Simulation summary

* gaseous CH2C≡CH, name: propargyl radical: ωB97X-D3(BJ) q_Hirshfeld(CH2 group) 0.07 e, Hirshfeld charge on the C atom not bonded to H -0.08 e, q_Hirshfeld(CH group) 0.01 e, Hirshfeld spin on the CH2 unit 0.62, Hirshfeld spin population on the C atom not bonded to H -0.02, Hirshfeld spin on the CH unit 0.40
* gaseous CH2CN, name: cyanomethyl radical: ωB97X-D3(BJ) q_Hirshfeld(CH2 group) 0.15 e, Hirshfeld charge on the C atom not bonded to H 0.06 e, net Hirshfeld charge on the N atom -0.21 e, Hirshfeld spin on the CH2 unit 0.69, Hirshfeld spin population on the C atom not bonded to H -0.01, Hirshfeld spin population ρ_spin(N) 0.32
* gaseous CH2NMe2⁺, singlet, cation of: dimethylaminomethyl radical: ωB97X-D3(BJ) q_Hirshfeld(CH2 group) 0.41 e, net Hirshfeld charge on the N atom 0.02 e, Hirshfeld (stockholder) charge of each CH3 group 0.29 e